Task: estimate the r2SCAN result for Pb replacing In (PbIn) (next to 6 Cu and 6 In) in monoclinic CuIn (space group C2/m, #12) (substituted fraction x = 1/15).
Answer: substitution energy 0.92 eV

Task: estimate the PBEsol result for W replacing Ge (WGe) in scheelite-type hafnium germanate (substituted fraction x = 1/4).
Answer: substitution energy 1.31 eV

Task: estimate the r2SCAN+SOC result for In replacing Mg (InMg) in cubic HfMgNiZn (space group F4̄3m, #216) (substituted fraction x = 1/8).
Answer: substitution energy -0.30 eV

Task: estimate the PBEsol result for Mn replacing Cr (MnCr) in tetragonal CrN₂Nb₂Ta (space group P4/nmm, #129) (substituted fraction x = 1/8).
Answer: substitution energy 0.12 eV